DFT results

crystal, space group, case, theory, remark, result
phosphorus on Si sites in the tetragonal WSi2(110) / Ti-terminated TiN(111) coincidence interface, -, "one solute atom per 0.71 nm², matched at 4:9 surface cells, rotated by 0.2°, TiN strained by 1.2% and 0.4%", r²SCAN, "not checked against measurements; an idealized interface, with no sites tried inside the TiN; the conductor would break within itself first", "E_seg,FS (substitutional site in bulk WSi2, solute on the WSi2 fracture surface, negative if favourable) -0.69 eV"
a-InGaZnO4 cooled at a rate of 3 × 10¹² K/s, -, "Ga atom (bonded to 4 O; 3.62 Å from the defect) at an O vacancy (charge +2; the missing O was bonded to 1 Ga and 2 Zn; nearest metals Ga at 2.0 Å, Zn at 2.1 Å, Zn at 2.7 Å, Ga at 3.1 Å and Ga at 3.1 Å)", LAK on r2SCAN geometries, such values missed their lab check; a learned potential made the glass; the structure isn't a minimum in HSE06; includes a lasting rearrangement of the glass, C_Q(⁷¹Ga) -21.8 MHz
interstitial N2 molecule in a-InGaZnO of composition In:Ga:Zn = 3:1:2, -, "at a site beside a void where it rests at charge 0 as an N2 molecule, with N bonded to Zn at 2.48 Å, and N bonded to no metal, Fermi level at the conduction band minimum, against N2 gas", r²SCAN, a learned potential made the glass; not checked against measurements; without dispersion; one site in one model; includes a lasting rearrangement of the glass, E^f (q = 0) 1.69 eV
SnFCl → SnF + Cl (gas phase), -, -, B2GP-PLYP-D3(BJ)//ωB97X-D3(BJ), not checked against measurements, "bond strength (BDE, 0 K) 4.02 eV"
gaseous MoCl5(NHMe), -, name: pentachloro(methylamido)molybdenum, PBE0-D3(BJ)//ωB97X-D3(BJ), not checked against measurements; the ion is at best metastable, IP_ad 8.82 eV
ZrPtGa, P-62m, r2SCAN structure, PBEsol + Boltzmann transport with a constant relaxation time, "the same calculation in r2SCAN missed its lab check on Hall coefficients for a constant mean free path; so anisotropic that a polycrystal's value can lie far from the mean; numerically unsure, as it hardly conducts in one direction", weak-field ordinary Hall coefficient at 295 K with the magnetic field along the a axis 1.91 ×10⁻¹⁰ m³/C; normal Hall coefficient at 295 K in a weak magnetic field parallel to c (negative for n-type conduction) -21.2 ×10⁻¹⁰ m³/C; orientationally averaged weak-field ordinary Hall coefficient at 295 K -5.81 ×10⁻¹⁰ m³/C
isolated neutral Ne–Pt diatomic system, -, "lowest electronic state found, positive if the Pt end is positive", scalar-relativistic r2SCAN, -, net electric dipole at a pair distance of 2 Å -1.94 D; net electric dipole at a pair distance of 2.2 Å -1.37 D; net electric dipole at a pair distance of 2.4 Å -0.94 D; net electric dipole at a pair distance of 2.6 Å -0.62 D; net electric dipole at a pair distance of 2.8 Å -0.40 D
single Hf-for-Ni substitution 0.7 Å under the terminating Si plane of NiSi2(111), -, -, r2SCAN+rVV10 on rescaled rev-vdW-DF2 geometries, "the same calculation in rev-vdW-DF2 missed its lab check on pure metals; reference state: a whole plane shifted sideways, so it may depend on the slab's size; reference state: metastable, as a structure with a displaced host atom lies lower", segregation energy E_seg with respect to the same type of site at a depth of 3.8 Å (negative if this site is favoured) -1.78 eV
"ZnO (wurtzite), Sr content 33.3% of cation sites", -, "stress-free, one quasi-random Zn32Sr16O48 cell, single domain", DFT-LDA, the same calculation in r2SCAN+rVV10 missed its lab check; linear only in small strains, "clamped-film piezoelectric coefficient d33,f along c 10.82 pm/V"
amorphous SiO2 with a free OH density of 1.4 nm⁻², -, "etch step (*O)3Si(OH) + HF(g) + NH3(g) → (*O)3SiF + H2O(g) + NH3(g) (HF replacing OH, with NH3 as the proton's relay), at the Si that starts bonded to O at 1.62, O at 1.64, O at 1.64 and O at 1.66 Å, whose 1.62 Å bond breaks, 1.45 nm² cell", r2SCAN+rVV10, "one patch of a glass that a learned potential made; one site of one small amorphous model; other bonds change too; the surface is metastable, as it has a lower form", "top of the slab's occupied states relative to vacuum at the end of the step, with any evolved gas removed -8.05 eV; E_LUMO − E_vac of the slab (after the step, any gaseous product desorbed) -2.21 eV; outward surface dipole change per cell from before to after the step, with any gas-phase product removed -0.01 e Å"
hydrogen-terminated silicon (111) with one hydrogen atom on every surface atom, -, "band of the Si-H stretch of SiH bonded to three Si (9 modes per cell), 1.2 nm² cell", r2SCAN+rVV10, -, "average bond length for the stretching mode 1.496 Å; k∥ (Cartesian, interatomic, along the bond) 15.8 eV/Å²"
HfO2/N-incorporated SiO2 on (001) silicon, -, O atom (bonded to 2 Si at 1.65 to 1.67 Å and 1 Hf at 2.49 Å; 2.7 Å into the amorphous SiO2 from the SiO2/HfO2 interface nearest the channel's lower face) in a stack, HSE06 ΔSCF, atoms' shifts narrowly missed their lab check; one small model of the interface, "O 1s photoelectron peak shift in binding energy, zeroed at the mean line within the amorphous SiO2 film on the channel's upper side 1.15 eV"
a free-standing (011) film of 8 cation layers cut from polar orthorhombic (Pca21) ZrO2, -, "polar axis c, 1×2 cell, with 1 × (O²⁻ added on the positive face and O²⁻ taken off on the negative face) per 76 Å² cell", r2SCAN+rVV10, "not checked against measurements; rough, as the bare film leaves this phase", "reaction energy per pair of charges placed on the surfaces, relative to the clean slab (negative if favourable) 2.041 eV"
isolated neutral Fe–Y diatomic system, -, lowest electronic state found, scalar-relativistic r2SCAN, -, energy difference ΔE between the second-lowest and lowest electronic configurations found at a separation of 0.3 Å 0.46 eV; energy difference ΔE between the second-lowest and lowest electronic configurations found at a separation of 0.35 Å 0.44 eV; energy difference ΔE between the second-lowest and lowest electronic configurations found at a separation of 0.45 Å 0.97 eV; energy difference ΔE between the second-lowest and lowest electronic configurations found at a separation of 0.5 Å 0.31 eV; energy difference ΔE between the second-lowest and lowest electronic configurations found at a separation of 0.6 Å 0.13 eV; energy difference ΔE between the second-lowest and lowest electronic configurations found at a separation of 1.6 Å 0.43 eV
wurtzite GaN with Si on 12.5% of the cation sites and compensating vacancies on 4.17% of the cation sites, -, "stress-free, one quasi-random Ga40Si6N48 cell", HSE, not checked against measurements, kt² 1.8 %
tantalum mononitride (TaN), P-6m2, "freestanding 1.27-nm-thick (10-10)-oriented thin film, 10 atomic layers, unlike faces with the top one Ta-terminated", PBEsol + non-self-consistent spin-orbit coupling on rescaled r2SCAN geometries, a slightly lower magnetic state may exist, Fermi-level DOS per atom 0.365 states/(eV atom)